Calculated properties

rutile SnO2 (P42/mnm), Mo on Sn's site, charge +1, spin 1/2, about D2h symmetry
functional: PBEsol on HSE06 geometries
total molybdenum spin population: 0.69 electrons
total oxygen spin population: 0.19 electrons
total tin spin population: 0.12 electrons